According to r²SCAN+rVV10, an Ir(001) coating on Sb2O3(100) (remark: this method failed a lab check: a work of adhesion's change between two substrates) has a reversible work per unit area to separate the interface into two free surfaces of 1.22 J/m², an effective work of adhesion min(W_sep, 2γ_metal) of 1.22 J/m² and a Young contact angle θ_Y of 131 °. According to r²SCAN+rVV10, hexagonal Ti2InN(0001) on a cubic TaN(100) substrate has a work per unit area to separate the interface into two free surfaces of 4.00 J/m², a closest atomic contact across the interface of 2.03 Å and a contact potential of 1.76 eV.